formula & space group & system & method & remark & work function φ [eV] \\
\hline
tetragonal InPd$_{2}$SiSr(100) surface & P4/nmm & 6.5 Å thin film & PBEsol & - & 3.74 \\
tetragonal Cu$_{2}$Mg$_{3}$Rh(110) surface & P4/mmm & 11.1 Å thin film & HSE06 & - & 4.04 \\
TiNi2Sn & Fm-3m & (110) surface, 6.4 Å film & HSE12s+SOC & - & 4.34 \\
Fe$_{5}$Ni & - & (010) surface slab, approx. thickness: 15 Å, orientation: {110} (parent cubic basis), substitution: Ru for outermost Fe & r2SCAN & doubtful: the result may owe much to the strain of another method's geometry & 4.71 \\
monoclinic Hf$_{3}$SeTe$_{7}$Zr & Cm & nanosheet, 2-layer-thick film & r2SCAN+rVV10 & - & 4.90 \\
tetragonal AlCu$_{2}$Ni(100) surface & I$\bar{4}$m2 & 3.6 Å thin film & MS-PBEl & - & 4.34 \\
Pb2RuBiO6 & - & (001) film, about 8 Å thick (on the ordered crystal's own axes) & LDA & not the ground state & 4.39 \\
Zr2Fe3Si & P63/mmc & (10-10) surface, 4.3 Å film & HISS & doubtful & 3.45 \\
rhombohedral BaLa$_{2}$Pt(11$\bar{2}$0) surface & R$\bar{3}$m & 8.4 Å thin film & optB88-vdW & - & 1.73 \\
tetragonal Al$_{4}$FeGe$_{2}$Sc$_{2}$(100) surface & I4/mmm & 6.0 Å thin film & PBEsol & - & 4.29 \\
tetragonal GeMgY(001) surface & I4/mmm & 15.1 Å thin film & HSE06 & - & 2.98 \\
rhombohedral Mn$_{3}$Te$_{8}$V & R$\bar{3}$m & nanosheet, 2-layer-thick film & r2SCAN & - & 5.04 \\